compound  space group  system  theory  average distance d_avg from Zr to the 8 nearest atoms [Å]
HfNbNiSi4Zr  P1, no. 1  2/2 superlattice  DFT (PBE)  2.818